Calculated properties

Calculations on a free-standing (111) film of 6 cation layers cut from monoclinic (P21/c) Hf0.5Zr0.5O2 (Hf and Zr in alternate planes, bare, doped with 1 Si for Hf per 49 Å² cell, dopants in the second cation layer) with r2SCAN on r2SCAN+rVV10 geometries (remark: not checked against measurements) yield a Si incorporation energy with uptake of α-cristobalite SiO2 and release of monoclinic HfO2 of 1.640 eV per Si and a doping-induced shift of the dopant-side vacuum level relative to the far-side vacuum level of -0.01 eV.
Calculations on a free-standing (001) film of 6 cation layers cut from monoclinic (P21/c) ZrO2 (2×1 cell, bare, doped with 1 Si for Zr per 54 Å² cell, dopants in the middle layers) with PBEsol on r2SCAN+rVV10 geometries (remark: not checked against measurements; the doped film is only metastable) yield a Si incorporation energy with uptake of α-cristobalite SiO2 and release of monoclinic ZrO2 of 1.256 eV per Si and a magnitude of the dopant-induced change in the vacuum potential step across the slab of 0.01 eV.
Calculations on a free-standing (100) nanosheet of β-Ga2O3 (C2/m) containing 6 layers of cations (indexed on a 12.2 × 3.0 × 5.8 Å cell, 2×1 cell, bare, doped with 1 Si for Ga and 1 N for O per 35 Å² cell, dopants in the second cation layer) with one-shot HSE06 on r2SCAN+rVV10 orbitals and geometries (remark: not checked against measurements) yield a solution energy (taking up α-cristobalite and NH3 and giving off β-Ga2O3 and H2O) of 2.016 eV per Si.
With r2SCAN+rVV10, we obtain for a free-standing (010) film of 6 cation layers cut from polar orthorhombic (Pca21) HfO2 (polar axis c, 2×1 cell, bare, doped with 1 Si for Hf per 53 Å² cell, dopants in the outermost cation layer at the face with the higher vacuum level before doping) (remark: not checked against measurements) a Si incorporation energy with uptake of α-cristobalite SiO2 and release of monoclinic HfO2 of -0.365 eV per Si and a vacuum-level offset relative to its undoped value (high-E_vac face minus low-E_vac face, labelled prior to doping) of -0.17 eV.